crystal, space group, functional, energy of formation [eV per atom]
Ag3Hg2In3Te8, P-4, r²SCAN, -0.3
La2PI2, P-3m1, r2SCAN+D4, -1.8